Simulation summary

cubic FeCo2Pt (space group Fm-3m) / DFT-LDA / net magnetic moment: 1.58 μB/atom
cubic TaCo3 (space group Pm-3m), same cell size and shape as TaRu3 / WC / net magnetic moment: 0.46 μB/atom
tetragonal Sr2NiTeO6 (space group I4/m) / GGA-PBEsol (remark: not the ground state) / net magnetic moment: 0.20 μB/atom
trigonal LaFeO3 (lanthanum ferrite) (space group P3m1) / GGA-PBEsol / net magnetic moment: 1.00 μB/atom; vs experiment: LaFeO3 (orthorhombic perovskite, Pnma): saturation moment per atom 0.0088 μB (single crystal, in a saturating field, weak ferromagnetic moment of canted antiferromagnet, bulk)
trigonal Pr2O3 (praseodymium(III) oxide) (space group P-3m1) / r²SCAN / net magnetic moment: 0.80 μB/atom
rhombohedral InCrO3 (space group R3c), under biaxial strain of +2% in the (10-10) plane, other dimensions fixed / GGA-PBE / net magnetic moment: 0.60 μB/atom
monoclinic MnBr2 (manganese(II) bromide) (space group C2/m), under +1.5% shear between [010] and [001] / DFT-LDA / net magnetic moment: 0.00 μB/atom
cubic TaCoW2 (space group F-43m), +3% biaxial strain parallel to (001) / r2SCAN+rVV10 (remark: not the ground state) / net magnetic moment: 0.46 μB/atom